Calculated properties

Sr3MgFe2O6 [P4/mmm] | PET-OMat-S (machine-learned potential) | volume 14 Å³ per atom